Calculations on CH2CH_ads on rhodium (111) with rev-vdW-DF2 yield a shortest C–Rh bond length between adsorbate and surface of 2.00 Å, a shortest H–Rh bond length between adsorbate and surface of 1.92 Å, a maximum C-H bond length within the adsorbate of 1.17 Å and an adsorbate C–C bond length of 1.43 Å.